Computed values

| formula | symmetry | system | functional | remark | ΔEf [eV] |
|---|---|---|---|---|---|
| Cu₂HfSe₄Tl₂ | C2/m, monoclinic | neutral vacancy on the thallium sublattice (VTl), 27-atom host supercell, chemical potentials taken from the elemental phases | SevenNet-0 (machine-learned potential) | - | 0.31 |
| MgSe₅Te₂Zn₆ | R3m, rhombohedral | neutral vacancy on the selenium sublattice (VSe) (site 4 of 5), 42-atom host supercell, chemical potentials taken from the elemental phases | OFR2 | doubtful: it includes the strain energy of another functional's geometry | 3.65 |
| Al₅As₅InSb | Cm, monoclinic | neutral vacancy on the arsenic sublattice (VAs) (site 1 of 5), 36-atom host supercell, chemical potentials taken from the elemental phases | hybrid DFT (HSE06) | doubtful: it includes the strain energy of another functional's geometry | 4.36 |
| Hf2Cr3Mn | R-3m | neutral Cr vacancy, 24-atom cell, from the pure elements | hybrid DFT (HSE06) | doubtful: it includes the strain energy of another functional's geometry | 2.73 |
| As₂GaIn₅Sb₄ | P1, triclinic | neutral arsenic-on-antimony antisite (AsSb) (site 4 of 4), 36-atom host supercell, chemical potentials taken from the elemental phases | DFT-PBEsol | - | -0.18 |
| As₄La₂MnPt₃ | P4̄m2, tetragonal | neutral vacancy on the platinum sublattice (VPt) (4-fold site), 30-atom host supercell, chemical potentials taken from the elemental phases | DFT (r2SCAN) | not the ground state; doubtful: it includes the strain energy of another functional's geometry | 1.13 |
| K₂MoO₂S₂ (potassium dithiomolybdate) | C2/c, monoclinic | neutral molybdenum interstitial (Moᵢ), 28-atom host supercell, chemical potentials taken from the elemental phases | AM05 | doubtful: it includes the strain energy of another functional's geometry | 3.66 |
| IrNiSe₄ | C2/m, monoclinic | neutral vacancy on the iridium sublattice (VIr), 36-atom host supercell, chemical potentials taken from the elemental phases | r2SCAN+rVV10 | doubtful: the cell, or its vacuum, may be too small for this result | 1.95 |
| BaCu₃S₃ | Pm3̄n, cubic | neutral vacancy on the sulfur sublattice (VS), 28-atom host supercell, chemical potentials taken from the elemental phases | DFT-PBEsol | doubtful: two programs disagree under PBEsol | 2.26 |
| Ca₆FeN₅ | P6₃/mcm, hexagonal | neutral copper at an interstitial site (Cuᵢ), 24-atom host supercell, chemical potentials taken from the elemental phases | AM05 | doubtful: it includes the strain energy of another functional's geometry | 1.66 |
| Au3In | Pm-3m | neutral Au interstitial, 32-atom cell, Au-rich | DFT (r2SCAN) | doubtful | 1.63 |
| Ge₄LaRh₂Y | C2/m, monoclinic | neutral germanium interstitial (Geᵢ), 32-atom host supercell, chemical potentials taken from the elemental phases | DFT (r2SCAN) | - | 0.95 |
| MgNiP2O7 | C2 | neutral O vacancy (site 3 of 4), 33-atom cell, from the pure elements | DFT-PBEsol | - | 4.13 |
| Sr5InGa5 | P-6m2 | neutral He interstitial, 33-atom cell, from the pure elements | hybrid DFT (HSE06) | doubtful: it includes the strain energy of another functional's geometry | 1.40 |
| Pt₉Sc₂V | P4/mmm, tetragonal | neutral carbon at an interstitial site (Cᵢ), 24-atom host supercell, chemical potentials taken from the elemental phases | PET-OMat-S (machine-learned potential) | - | 2.14 |
| CrNbPt₆ | P4/mmm, tetragonal | neutral oxygen at an interstitial site (Oᵢ), 32-atom host supercell, chemical potentials taken from the elemental phases | DFT-PBEsol | - | 1.55 |
| Nb₃PdTi₄ | Pmmm, orthorhombic | neutral vacancy on the niobium sublattice (VNb) (14-fold site), 32-atom host supercell, chemical potentials taken from the elemental phases | DFT-PBEsol | - | 2.22 |
| HfS₇SeSn₃ | Cm, monoclinic | neutral vacancy on the tin sublattice (VSn) (next to 4 S and 2 Se), 24-atom host supercell, chemical potentials taken from the elemental phases | r2SCAN+D3(BJ) | - | 3.74 |
| BSn₃Zr₅ | P6₃/mcm, hexagonal | neutral vacancy on the tin sublattice (VSn), 36-atom host supercell, chemical potentials taken from the elemental phases | MACE-MPA-0 (machine-learned potential) | - | 3.31 |
| CuMg₄Pt₅ | P4/mmm, tetragonal | neutral boron at an interstitial site (Bᵢ), 40-atom host supercell, chemical potentials taken from the elemental phases | r2SCAN+D3(BJ)-ATM | doubtful: it includes the strain energy of another functional's geometry | 0.96 |
| CuPtSb | F4̄3m, cubic | neutral vacancy on the copper sublattice (VCu), 24-atom host supercell, chemical potentials taken from the elemental phases | TM | doubtful: it includes the strain energy of another functional's geometry | 0.53 |
| La2Rh3ZnSi4 | P-4m2 | neutral Si vacancy (site 2 of 3), 40-atom cell, from the pure elements | DFT (r2SCAN) | - | 1.96 |
| AgInMg₃ | Pm3̄m, cubic | neutral silver-on-indium antisite (AgIn), 30-atom host supercell, chemical potentials taken from the elemental phases | PET-OMAD-S (machine-learned potential) | - | -0.29 |
| BaBiHgNa | F4̄3m, cubic | neutral sodium-on-barium antisite (NaBa), 32-atom host supercell, chemical potentials taken from the elemental phases | DFT-PBEsol | - | 1.73 |
| Al₂Pt₅Zn | Cmmm, orthorhombic | neutral aluminum-on-zinc antisite (AlZn), 32-atom host supercell, chemical potentials taken from the elemental phases | DFT-PBEsol | - | -1.09 |
| Al₆Cu₃Ru | P3m1, trigonal | neutral copper interstitial (Cuᵢ), 40-atom host supercell, chemical potentials taken from the elemental phases | DFT-PBEsol | - | -0.44 |
| PPt₈Y₂ | Cm, monoclinic | neutral oxygen at an interstitial site (Oᵢ), 33-atom host supercell, chemical potentials taken from the elemental phases | DFT-PBEsol | - | -1.45 |
| GeSi | Pmmn, orthorhombic | neutral silicon-on-germanium antisite (SiGe), 32-atom supercell, Ge-rich conditions | DFT-PBEsol | - | -0.06 |
| C₈Hf₇Ti | P4/mmm, tetragonal | neutral vacancy on the carbon sublattice (VC) (site 2 of 4), 32-atom host supercell, chemical potentials taken from the elemental phases | AM05 | doubtful: it includes the strain energy of another functional's geometry | 1.53 |
| Fe₇GaN₂ | Fm3̄m, cubic | neutral vacancy on the iron sublattice (VFe) (12-fold site), 40-atom host supercell, chemical potentials taken from the elemental phases | SCAN+rVV10 | doubtful: it includes the strain energy of another functional's geometry | 1.35 |
| Cd₇Se₅Te₃Zn | Pm, monoclinic | neutral tellurium interstitial (Teᵢ), 32-atom host supercell, chemical potentials taken from the elemental phases | hybrid DFT (HSE06) | - | 2.02 |
| CaZn | Cmcm, orthorhombic | neutral hydrogen at an interstitial site (Hᵢ), 24-atom supercell, Ca-rich conditions | DFT (r2SCAN) | - | -0.40 |